With PET-OMat-S (machine-learned potential), we obtain for Ba2Ca2LiZn [#38] an arithmetic mean of the Voigt and Reuss shear moduli of 8.92 GPa, a Young's modulus (Voigt–Reuss–Hill average) of 22.13 GPa, a Hill-averaged Poisson ratio of 0.240, a polycrystalline P-wave velocity of 3.004 km/s, a transverse wave speed cT in a polycrystalline solid of 1.757 km/s and a Debye temperature from elastic constants of 168.4 K. With r2SCAN+rVV10, we obtain for C3H5AuClN [#11] (4 GPa) a theoretical smallest valence-to-conduction band gap at the same k-point of 3.575 eV. Calculations on ZrSnPtSe6 [#156] (ε_biax = +2% in the (0001) plane) with rVV10 yield a mean density of states in a window of roughly ±0.2 eV centred on EF of 0.169 states/eV per atom, a ΔE vs. the undeformed cell of 7.483 meV/atom and a half-trace of the in-plane stress tensor (compression negative) of 2.345 GPa. Calculations on Mg2Ti2Ir2InAl [#115] with evGW0@r2SCAN yield a strong-absorption onset (α = 10 μm⁻¹) of 1.735 eV, a power reflection coefficient at 589 nm of 55.63 %, a n at 589 nm of 6.181, an optical extinction coefficient at a wavelength of 589 nm of 2.040, a n at 193 nm of 1.493 and an optical extinction coefficient at a wavelength of 193 nm of 2.489.